First-principles data

monoclinic CuNb2Te4 (Pm), neutral copper-site vacancy by r²SCAN+rVV10 => change in total supercell magnetisation on introducing a vacancy 0.00 Bohr magnetons